Simulation summary

PET-OMat-S (machine-learned potential) predicts that Zr3Co4Ge4 (Immm) has an average volume per atom of 15.1 Å3/atom.